Simulation summary

crystal, symmetry, theory, calculated least direct gap [eV]
CaSc2Se4, Fd-3m, hybrid DFT (HSE06), 2.61